Simulation summary

With r2SCAN+rVV10, we obtain for a two-dimensional crystal of Hf2Se10V2Zr in #12 (2 layers) a density of states within about 0.2 eV of the Fermi level of 0.290 states/eV per atom and a largest spin moment on one atom of 1.464 μB.

With r2SCAN+rVV10, we obtain for CoFe4 in #69 a density of states within about 0.2 eV of the Fermi level of 0.485 states/eV per atom, a spin polarisation near the Fermi level of -47.58 % and a largest spin moment on one atom of 2.793 μB.